First-principles data

Crystal  Space group  System  Theory  Result
Al2 As3 Ga1  P3m1, trigonal  under biaxial strain of +1% in the (11$\bar{2}$0) plane  PET-OMAD-S (machine-learned potential)  energy relative to the unstrained structure 1.916 meV atom⁻¹; average in-plane stress (tensile positive) 1.340 GPa
Fe3 Pb4 Ru1  R3, rhombohedral  -  GGA-PBE  formation enthalpy 0.5 eV per atom